DFT results

wurtzite AlN (space group P63mc), Hf on Al's site next to S on N's site, charge +1, spin 1/2, about Cs symmetry, nucleus: N with 4 Al at 1.96 to 1.98 Å and 1 Hf at 2.40 Å, 2.4 Å from the atom with the most spin by r²SCAN on HSE06 geometries => quadrupole coupling eQVzz/h of ¹⁴N 0.46 MHz, net spin on the atom (in its Voronoi cell) 0.030 electrons
BN (space group F-43m), Si on B's site next to Si on B's site, charge +1, spin 1/2, about C2v symmetry, nucleus: N with 2 B at 1.52 Å and 2 Si at 1.71 Å, 1.71 Å from the atom with the most spin by r²SCAN on HSE06 geometries => quadrupole coupling eQVzz/h of ¹⁴N -0.96 MHz, net spin on the atom (in its Voronoi cell) 0.088 electrons